With transition-state theory on rev-vdW-DF2//r2SCAN+rVV10, we obtain for the reaction RuO4 → Ru* + O* + O* + O* + O* (in which further bonds part too) on bare C54-TiSi2(001) (1.57 nm² cell, gas at 10 Pa) (remark: this method missed its lab check on sticking probabilities; a higher saddle may lie on the way; a lower path may exist; other bonds change too; the slab has a lower form) a log10 of the reverse rate constant in s⁻¹ at 250 °C of -4.1 and a log10 of the reaction probability per surface collision at 250 °C of 0.0.
With r2SCAN+rVV10, we obtain for the reaction AsH3(g) → AsH2* + H* (dissociative adsorption; AsH2 goes to the Si atom and H to the P atom) at the two atoms of one dimer (bare Si and bare P) on bare silicon (001) wafer surface, 2×1 reconstructed (surface cell area 2.36 nm²) (remark: not checked against measurements) an energy of the product relative to the separated reactants of -1.62 eV.
Calculations on SiHCl3 on clean anatase TiO2(101) (molecularly adsorbed at 0.86 per nm²) with r2SCAN+rVV10 (remark: at best metastable, as a reacted form is lower in r2SCAN+rVV10) yield a distortion energy of the surface on adsorption of 0.03 eV, a ΔE_def of the adsorbate of 0.02 eV, a ΔE_int of the deformed adsorbate and slab of -0.77 eV, a nonlocal correlation contribution to the adsorption energy (dispersion) of -0.35 eV, a ΔZPVE upon adsorption of 0.02 eV and a highest harmonic wavenumber of the adsorbate of 2343 cm^-1.
Calculations on a Zn atom (with a share of the trapped electrons; neighbours O at 2.00, 2.01, 2.14 and 2.15 Å; nearest metal In at 2.72 Å; 5.16 Å from the defect) at an O vacancy holding one H (charge -1; as H on metal; the missing O was bonded to 2 In and 2 Ga; nearest metals Ga at 2.1 Å, In at 2.4 Å, Ga at 2.4 Å, In at 2.8 Å and In at 3.2 Å) in amorphous InGaZnO4 (cooled at 270 K/ps) with r²SCAN (remark: not checked against measurements; a learned potential made the glass; it may ionize in a larger cell; metals trap two of the electrons, and in HSE06 such forms are almost never as stable as charge +1; includes a lasting rearrangement of the glass; without the cell's charged background, about 0.2 eV higher per unit of positive charge; with the core hole its sign may differ) yield a ΔE_B(Zn 1s, initial state) with respect to the pristine-film Zn average of 0.38 eV and a Zn 1s BE shift (initial state only, same atom, defective minus pristine) of 0.35 eV.
With harmonic transition-state theory on rev-vdW-DF2, we obtain for scission of SiFI2* into SiFI* and I* on the (100) face of the δ phase of Ni2Si terminated by Ni (axes b < a < c) (remark: this method missed its lab check on barriers; no saddle, as the path falls straight to the products) a log10 k_fwd (s⁻¹) at 200 °C of 11.6, a log10 k_fwd (s⁻¹) at 300 °C of 11.8 and a log10 k_fwd (s⁻¹) at 400 °C of 11.8.
Calculations on the band of the umbrella of CH3 bonded to N (2 modes per cell) at the reacting site after the step O-Hf(C5H5)(NMe2)2* → O-HfH(C5H5)(NMe2)* + MeN=CH2 (earlier: HfCp(NMe2)3 binds at O-H and loses NMe2 as HNMe2) on α-cristobalite SiO2(101) with a single-silanol density of 4.9 nm⁻² (1.6 nm² supercell) with PBEsol (remark: such values missed their lab check in r2SCAN+rVV10; the product may have lower forms) yield an intensity-weighted mean harmonic frequency of 1390 cm^-1.
Calculations on the isolated neutral B–Kr diatomic system (lowest-lying electronic state obtained) with scalar-relativistic r2SCAN yield an E_HOMO at R = 0.9 Å of -3.36 eV, an E_HOMO at R = 1 Å of -3.29 eV, an E_HOMO at R = 1.1 Å of -3.31 eV, an E_HOMO at R = 1.2 Å of -3.37 eV, an E_HOMO at R = 1.3 Å of -3.42 eV and an E_HOMO at R = 1.4 Å of -3.46 eV.
Calculations on gaseous Ir(tfac)3 (tfac: trifluoroacetylacetonato) with ωB97M-V//PBE0-D3(BJ) yield a ground-state spin multiplicity of 1.
With B3LYP-D4/C-PCM, we obtain for SiGe cluster model SiH(GeH3)F-H undergoing Si-H oxidation by aqueous HO2⁻ (reactants plus 3 explicit H2O, etchant conc. 1 M, multistep oxidative route) (remark: this method missed its lab check) a free-energy increase ΔG at 25 °C between the two states identified by ωB97M-V as setting the barrier of 54.2 kJ/mol.
With PBEsol, we obtain for gadolinium-doped Hf0.25Zr0.75O2 in the polar Pca2_1 phase, Gd on 12.5% of cation sites with compensating V_O on 3.12% of O sites (fully relaxed Zr21Hf7Gd4O62 supercell, one special quasi-random structure) (remark: not checked against measurements; the polar phase is strongly distorted; a more distorted form of the stress-free polar phase is lower) a lattice parameter a of 5.238 Å, a b-axis lattice constant of 5.114 Å and a cell length c of 5.117 Å.
With r2SCAN with HSE06 band edges, we obtain for gadolinium incorporated on the indium sublattice in InAl7N8 (Cm, monoclinic) (atomically ordered alloy) a max. stable charge state q of 1 e and a lowest charge state that is stable of 0.00 e.
Calculations on the reaction SiH2* → SiH* + H* (decomposition of an adsorbed fragment; the group's H moves to a surface Si atom that is two bonds from its site) bridging the two atoms of one dimer (Si and Ge) on otherwise unpassivated Si(001)-(2×1) (surface cell area 2.36 nm²) with transition-state theory on HSE06-D3(BJ)//r2SCAN+rVV10 (remark: r2SCAN+rVV10 missed its lab check on barriers; the path was followed in a higher electronic state) yield a log10[k(400 °C)/s⁻¹] of 5.0, a log10[k(600 °C)/s⁻¹] of 6.8, a log10[k(800 °C)/s⁻¹] of 8.0 and a log10[k(1000 °C)/s⁻¹] of 8.8.
With rev-vdW-DF2, we obtain for the bond scission of adsorbed CHF3 that gives CF3* and H* on rhodium (111) (remark: not checked against measurements) a reaction energy E_rxn, non-interacting separate adsorbates of -0.27 eV.
With rev-vdW-DF2, we obtain for an ordered monolayer of the carboxylic acid C12H24O2 (R-COOH → RCOO* + ½ H2, R = undecyl) on adsorbate-free Mo(110) surface (remark: this kind of calculation missed its lab check; at one density or more, a carboxylate has bent over, and binds through its carbon too) a surface density that minimises the energy per adsorbed molecule (3.58, 4.09 and 4.77 compared) of 3.58 molecules/nm².
Calculations on a free-standing (001) film of 6 cation layers cut from monoclinic (P21/c) Hf0.5Zr0.5O2 (Hf and Zr in alternate planes, with 2 × (O replaced by NH) on each face per 27 Å² cell) with r2SCAN+rVV10 (remark: not checked against measurements) yield a mean bond length of N bound to 4 cations (inside the film) of 2.12 Å and a mean Bader charge of N bound to 4 cations (inside the film) of -1.67 e.
Calculations on the isolated neutral He–Ta diatomic system (for the lowest-energy unrestricted determinant found) with scalar-relativistic LDA (remark: unlike r2SCAN's) yield a N↑ − N↓ at 0.4 Å separation of 3, a N↑ − N↓ at 0.6 Å separation of 1, a N↑ − N↓ at 0.7 Å separation of 1, a N↑ − N↓ at 0.8 Å separation of 1, a N↑ − N↓ at 0.9 Å separation of 1 and a N↑ − N↓ at 1 Å separation of 1.
With PBE0-D3(BJ)//ωB97X-D3(BJ), we obtain for the gas-phase ion-pair formation e⁻ + Hmmp → CH3OCHC(CH3)2OH⁺ + H⁻ + e⁻ (parent molecule: 1-methoxy-2-methyl-2-propanol) (remark: not checked against measurements) a thermodynamic threshold energy at 0 K of 9.69 eV.
With rev-vdW-DF2, we obtain for Ga on Se's site in free-standing monolayer 2H-WSe2 (remark: not checked against measurements) a q = 0 formation energy w.r.t. solid Ga and solid Se of 3.46 eV.
Calculations on beryllium incorporated on the gallium sublattice in wurtzite gallium(III) nitride (charge state -1, free-carrier scattering neglected, defect concentration 1 × 10²⁰ cm⁻³, directionally averaged) with HSE06 (partly with r2SCAN force constants) + T-matrix and Boltzmann transport (remark: the same calculation in r2SCAN missed its lab check on dopants that give free carriers; the defect's scattering is probably a little low) yield a phonon thermal conductivity k_ph at 300 K for a Casimir length of 20 nm of 17.6 W m-1 K-1, a phonon thermal conductivity k_ph at 300 K for a Casimir length of 100 nm of 41.7 W m-1 K-1 and a phonon thermal conductivity k_ph at 300 K for a Casimir length of 1000 nm of 89.3 W m-1 K-1.
Calculations on the transition state of the gas-phase oxidative addition Ru(PhEt) + H2O → RuH(PhEt)(OH) (triplet path; PhEt: ethylbenzene) with ωB97X-D3(BJ) yield a length of the O-H bond being cleaved of 1.42 Å, an O–H Mayer BO (bond being broken) of 0.34, a d(Ru–O) of the forming bond of 2.09 Å, a Mayer bond order of the incipient Ru···O bond of 0.55, a d(Ru–H) of the forming bond of 1.64 Å and a Mayer bond order of the incipient Ru···H bond of 0.61.
Calculations on the transition state of the gas-phase ligand exchange SiH3N(CH3)2 + Al(CH3)3 → SiH2(CH3)(N(CH3)2) + AlH(CH3)2 (reaction path with 2S+1 = 1) with ωB97X-D3(BJ) yield a length of the Si-H bond being cleaved of 1.63 Å, a Si–H Mayer BO (bond being broken) of 0.46, a length of the Al-C bond being cleaved of 2.06 Å, an Al–C Mayer BO (bond being broken) of 0.67, a d(Si–C) of the forming bond of 2.30 Å and a Mayer bond order of the incipient Si···C bond of 0.48.
With RPBE//rev-vdW-DF2, we obtain for the reaction AlH3I* → AlH2I* + H* on Al-terminated θ-CuAl2(001) an E_a from the adsorbed reactant of 0.45 eV.
With ωB97M-V/SMD//B3LYP-D4 with 12 explicit outer waters, we obtain for the ligand exchange reaction [Fe(H2O)6]³⁺ + H3SiO4⁻ → [Fe(H3SiO4)(H2O)5]²⁺ + H2O in water (ligand, in any protonation state: silicate) (remark: this method missed its lab check; the method's mean absolute error on like measurements is 1.8 log units) a log K for binding at 25 °C of 9.0 and a ΔG° of reaction at 25 °C of -51.4 kJ/mol.
With r2SCAN+rVV10, we obtain for one Cd atom on a free-standing 1H-MoSe2 sheet with an isolated Mo vacancy (remark: this method missed its lab check) a maximum binding energy over all sites, relative to the free atom (positive = bound) of 2.58 eV, a formation energy at the most stable site, referenced to bulk Cd of -1.25 eV and an energy of the most strongly bound site measured from the adatom state on the pristine sheet of -2.33 eV.